Simulation summary

## MoSnSi in P3₂12, #153, (0001) biaxial strain, ε = -1%
PBEsol results
E_strained − E_unstrained: 3.257 meV/atom
direction-averaged in-plane stress σip (positive for tension): -3.297 GPa

## ordered Sn₀.₅Ge₀.₂₅Si₀.₂₅ in Pm, #6
LDA results
average volume per atom: 26 Å³/atom

## LiSbF₂Br₂ in Pmn2₁, #31
PBE+D3(BJ) results
E_f: -1.8 eV/atom

## W2SSe3 in P3m1
PET-MAD-S 1.6+D3(BJ) (machine-learned potential) results
average volume per atom: 20 Å³/atom

## HfVO₄ in R-3m, #166
PBEsol results
E_f: -2.8 eV/atom

## Sr₂NiTaO₆ in Fm-3m, #225
PBE+U results
E_f: -2.8 eV/atom

## VFe₂Sn in Fm-3m, #225
WC results
remark: not the ground state
magnetic moment: 0.2 μ_B/atom

## SnGe₂Se₃ in C2/m, #12, (010) biaxial strain, ε = +1.5%
MACE-MPA-0 (machine-learned potential) results
average volume per atom: 25 Å³/atom

## Sr₂VNbO₆ in P4/mmm, #123
PBE results
magnetic moment: 0.2 μ_B/atom

## NaLaHf₂O₆ in P4/mmm, #123, at p = 12 GPa
PBE results
remark: doubtful
elastic tensor component C11: 401.7 GPa
elastic tensor component C33: 431.5 GPa

## Fe₃O₅ in Amm2, #38, +3% [010]/[100] shear strain
PBE results
remark: doubtful
density of states within about 0.4 eV of the Fermi energy: 0.727 states/eV per atom

## NbPtSe4 in C2/m
vdW-DF2 results
average volume per atom: 26 Å³/atom

## α-mercurous molybdate, uniaxial [001] strain of +1.6%
rev-vdW-DF2 results
average volume per atom: 17 Å³/atom

## ordered Cd₀.₅Hg₀.₅Te in Cm, #8
r²SCAN results
average volume per atom: 35 Å³/atom

## ZrTe₂ (zirconium ditelluride) in P-3m1, #164
vdW-DF results
softest optical mode frequency at q = 0 (negative if unstable): 92.56 cm^-1

## WS2 in P63/mmc, +2.4% biaxial strain in the (0001) plane
PBE+D3(BJ) results
electron effective mass m*: 0.43 m_0